DFT results

Ca6IrGa2 (P-62m) by DFT (r2SCAN) -> theoretical Eg 0.00 eV
RhPSe (P213) by hybrid DFT (HSE06) -> theoretical Eg 1.86 eV